First-principles data

CuSiAsS (space group R3m) was studied in r2SCAN, where its bulk modulus equals 84 GPa.
BaAg2GeTeSe3 (space group P1) was studied in r²SCAN+rVV10, where its bulk modulus equals 35 GPa.